Simulation summary

ordered Hf0.5Zr0.5Ni2Al (P-6m2, No. 187)
functional: BLYP
volume: 15.2 Å³/atom

Ti4AuZn (P4/mmm, No. 123)
functional: PBEsol
volume: 16.1 Å³/atom

ordered AgInTe0.5Se1.5 (C2, No. 5)
functional: HISS+SOC
volume: 29.2 Å³/atom

YbOCl (R-3m, No. 166), at 6 GPa
functional: LDA (VWN)
calculated band gap: 0.00 eV

AgZrTa (Cmme)
functional: PBEsol
volume: 18.7 Å³/atom

W2CuPt (P4/mmm, No. 123)
functional: HSE06
lowest optical phonon at the zone centre (negative if imaginary): 105.6 cm⁻¹

SrZrN2 (R-3m, No. 166)
functional: PBEsol
bulk modulus: 163 GPa

Sc4Au3In (R-3m, No. 166), at 3 GPa
functional: HSE06
density of states within about 0.2 eV of the Fermi level: 0.485 states/eV per atom

ordered GaP0.2As0.8 (I-4, No. 82)
functional: PBEsol
bulk modulus: 72 GPa

La3BiO3 (C2/m, No. 12)
functional: GAM
formation energy: -2.43 eV/atom

ordered LiGa0.5Al0.5O2 (I-4, No. 82)
functional: RPA@r2SCAN
formation energy: -2.63 eV/atom

ordered Si0.5Ge0.1Sn0.4 (I-4m2, No. 119), at 4 GPa
functional: r2SCAN+rVV10
volume: 24.6 Å³/atom